First-principles data

Q: What does N12 give for Cs2KNaOI2 (Immm) (+1.2% biaxial strain in the (001) plane)?
A: The orientationally averaged electronic relative permittivity ε$_{r}$,∞ is 3.075 and the static refractive index n(0) averaged over directions is 1.754.

Q: What does DFT-PBEsol give for PtN$_{2}$ (No. 205) (+2.4% biaxial strain parallel to (001), zero out-of-plane strain) (remark: doubtful)?
A: The orientationally averaged electronic relative permittivity ε$_{r}$,∞ is 22.20 and the static refractive index n(0) averaged over directions is 4.711.

Task: estimate the DFT-PBEsol result for Ca2Cd2AsS2Cl (Imm2) (on the lattice of Ca2Mg2AsS2Cl) (remark: doubtful).
Answer: orientationally averaged electronic relative permittivity ε$_{r}$,∞ 8.262 and static refractive index n(0) averaged over directions 2.874

Q: What does DFT-r2SCAN give for InK$_{4}$I$_{3}$Br$_{2}$ (No. 12) (ε = +3% along [010], all other strain components zero)?
A: The orientationally averaged electronic relative permittivity ε$_{r}$,∞ is 3.132 and the static refractive index n(0) averaged over directions is 1.770.

Q: What does HLE16 give for CdNaPO$_{4}$ (No. 82) (biaxial ε$_{∥}$ = -3%, (100) plane)?
A: The orientationally averaged electronic relative permittivity ε$_{r}$,∞ is 2.178 and the static refractive index n(0) averaged over directions is 1.476.

Task: estimate the DFT-PBEsol result for NbBiO$_{4}$ (No. 13).
Answer: orientationally averaged electronic relative permittivity ε$_{r}$,∞ 6.995 and static refractive index n(0) averaged over directions 2.645

Task: estimate the r²SCAN+D4 result for MgCdSSe (P3m1) (at 3 GPa).
Answer: orientationally averaged electronic relative permittivity ε$_{r}$,∞ 4.824 and static refractive index n(0) averaged over directions 2.196

Task: estimate the DFT-PBEsol result for GaAlCdSe$_{3}$Te (No. 1).
Answer: orientationally averaged electronic relative permittivity ε$_{r}$,∞ 7.650 and static refractive index n(0) averaged over directions 2.766

Task: estimate the DFT-PBEsol result for Cd3ZnSe4 (P-4m2) (remark: doubtful: two programs disagree under PBEsol).
Answer: orientationally averaged electronic relative permittivity ε$_{r}$,∞ 9.062 and static refractive index n(0) averaged over directions 3.010

Q: What does DFT-PBEsol give for Ga$_{6}$N$_{5}$As (No. 157) (remark: doubtful)?
A: The orientationally averaged electronic relative permittivity ε$_{r}$,∞ is 7.575, the lattice thermal conductivity (κ$_{xx}$ + κ$_{yy}$ + κ$_{zz}$)/3 at 300 K is 48.32 W/mK, the κ$_{L}$ perpendicular to c at 300 K is 46.47 W/mK, the c-axis lattice thermal conductivity at 300 K is 52.02 W/mK, the Tr(κ$_{L}$)/3 at 300 K with zero isotopic mass variance is 50.87 W/mK and the static refractive index n(0) averaged over directions is 2.752.

Q: What does DFT-r2SCAN give for ordered Ga$_{0.75}$Al$_{0.25}$P$_{0.5}$As$_{0.5}$ (No. 160) (biaxial ε$_{∥}$ = +3%, (11$\bar{2}$0) plane) (remark: doubtful)?
A: The orientationally averaged electronic relative permittivity ε$_{r}$,∞ is 10.07 and the static refractive index n(0) averaged over directions is 3.174.

Task: estimate the r²SCAN+D3(BJ) result for ZnO (No. 216) (remark: doubtful).
Answer: orientationally averaged electronic relative permittivity ε$_{r}$,∞ 4.488 and static refractive index n(0) averaged over directions 2.119
Measurements on ZnO (wurtzite, P63mc) find an electronic permittivity of 3.75. Measurements on ZnO (zincite, P63mc) find a refractive index of 2.

Q: What does DFT-PBEsol give for AlCuSeTe (No. 24) (remark: doubtful)?
A: The orientationally averaged electronic relative permittivity ε$_{r}$,∞ is 9.512 and the static refractive index n(0) averaged over directions is 3.084.

Task: estimate the r²SCAN+D4 result for BiBa$_{4}$Te$_{2}$Br (No. 139) (remark: doubtful).
Answer: orientationally averaged electronic relative permittivity ε$_{r}$,∞ 6.297 and static refractive index n(0) averaged over directions 2.509

Task: estimate the DFT-r2SCAN result for TaLaCa$_{2}$Se$_{6}$ (No. 148) (remark: doubtful).
Answer: orientationally averaged electronic relative permittivity ε$_{r}$,∞ 8.742 and static refractive index n(0) averaged over directions 2.957

Q: What does r²SCAN+D4 give for HP-Bi2O3 (P31c) (-0.8% biaxial strain in the (0001) plane)?
A: The orientationally averaged electronic relative permittivity ε$_{r}$,∞ is 6.495, the static refractive index n(0) averaged over directions is 2.549 and the refractive index difference n$_{e}$ − n$_{o}$ is 0.030.
Experiment gives unstrained Bi2O3 (monoclinic, P21/c) a refractive index of 2.45 (at 589 nm, only one index listed).

Q: What does DFT-PBEsol give for Mg$_{2}$CaSb$_{2}$O$_{8}$ (No. 147)?
A: The orientationally averaged electronic relative permittivity ε$_{r}$,∞ is 3.070, the static refractive index n(0) averaged over directions is 1.752 and the refractive index difference n$_{e}$ − n$_{o}$ is 0.016.

Task: estimate the AK13 result for Cs2Rb4OTe2 (C2/m).
Answer: orientationally averaged electronic relative permittivity ε$_{r}$,∞ 3.233 and static refractive index n(0) averaged over directions 1.798

Q: What does DFT-PBEsol give for ordered Ba$_{2}$Sn$_{0.5}$Si$_{0.5}$O$_{4}$ (No. 6)?
A: The orientationally averaged electronic relative permittivity ε$_{r}$,∞ is 3.575 and the static refractive index n(0) averaged over directions is 1.891.

Task: estimate the r²SCAN+D3(BJ)-ATM result for NaBi2TaO6 (R3) (+3% biaxial strain in the (10-10) plane).
Answer: orientationally averaged electronic relative permittivity ε$_{r}$,∞ 4.842 and static refractive index n(0) averaged over directions 2.200

Q: What does DFT-PBEsol give for Li2AgPSeS3 (Cm)?
A: The orientationally averaged electronic relative permittivity ε$_{r}$,∞ is 6.019 and the static refractive index n(0) averaged over directions is 2.453.

Task: estimate the r²SCAN+D3(BJ)-ATM result for TlLaK$_{2}$I$_{6}$ (No. 146).
Answer: orientationally averaged electronic relative permittivity ε$_{r}$,∞ 3.412, static refractive index n(0) averaged over directions 1.847 and refractive index difference n$_{e}$ − n$_{o}$ 0.005

Task: estimate the DFT-PBEsol result for InCd$_{2}$AgS$_{4}$ (No. 121) (-4.5% biaxial strain parallel to (001), zero out-of-plane strain) (remark: doubtful).
Answer: orientationally averaged electronic relative permittivity ε$_{r}$,∞ 7.313 and static refractive index n(0) averaged over directions 2.704

Q: What does DFT-PBEsol give for ordered Cs$_{0.5}$Rb$_{0.5}$I$_{0.75}$Br$_{0.25}$ (No. 8)?
A: The orientationally averaged electronic relative permittivity ε$_{r}$,∞ is 2.842 and the static refractive index n(0) averaged over directions is 1.686.